aluminium nitride (AlN), complex of Zn replacing Al and Ti replacing Al (Zn(Al)–Ti(Al)), charge -1, spin 1/2, about Cs symmetry, nucleus: N with 3 Al at 1.87 Å and 1 Ti at 2.10 Å, 2.1 Å from the atom with the most spin; DD-PBE0 on HSE06 geometries; isotropic ¹⁴N hyperfine coupling a -3.03 MHz; axial ¹⁴N hyperfine coupling b (A∥ = a + 2b) 1.16 MHz; quadrupole coupling eQVzz/h of ¹⁴N 0.27 MHz; net spin on the atom (in its Voronoi cell) 0.028 electrons
c-boron nitride, complex of Mg replacing B and Mg replacing B (Mg(B)–Mg(B)), charge -1, spin 1/2, about C2v symmetry, nucleus: N with 3 B at 1.51 to 1.53 Å and 1 Mg at 1.84 Å, 2.75 Å from the atom with the most spin, mean of 2 alike; HSE; isotropic ¹⁴N hyperfine coupling a 5.32 MHz; axial ¹⁴N hyperfine coupling b (A∥ = a + 2b) 5.55 MHz; quadrupole coupling eQVzz/h of ¹⁴N -2.63 MHz; field-gradient asymmetry η 0.08; net spin on the atom (in its Voronoi cell) 0.090 electrons; net s spin on the atom (in its PAW sphere) 0.003 electrons